DFT results

amorphous In-Ga oxide (In:Ga = 1:1), O atom (bonded to 1 In and 2 Ga at 1.83 to 2.22 Å), defect-free, quenched sample 3 by HSE06 on r2SCAN geometries (remark: such values missed their lab check; a learned potential made the glass) -> quadrupole coupling C_Q of ¹⁷O 5.93 MHz
cubic BAs (space group F-43m), vacancy of B, in its lowest form at each charge by r2SCAN meta-GGA (remark: the spin is unsure; not checked against measurements) -> transition level above valence band (-1/-2) 0.90 eV, pressure coefficient of the transition level's height above the valence band (-1/-2) -1 meV/GPa, pressure coefficient of the transition level's depth below the conduction band (-1/-2) -6 meV/GPa